Simulation summary

| Formula | Symmetry | System | Functional | Result |
|---|---|---|---|---|
| ScZnIn | F-43m | type: ZrBeSi | SCAN | relative energy of the ZrBeSi-type structure -14 meV per atom |
| SrAu4S3 | P2/m | - | r2SCAN | net magnetic moment μ 0.00 μ_B/atom |
| MgMnTa2Se6 | R-3m | - | r2SCAN+rVV10 | theoretical density 7.40 g/cm3; signed distance to the hull of all other phases (positive above) 185 meV per atom; E_coh per atom 4.68 eV/atom; density of states at the Fermi energy 0.11 per eV per atom |
| LaMnRhO4 | P-1 | - | r2SCAN+U | mean atomic volume 11.9 A^3/atom |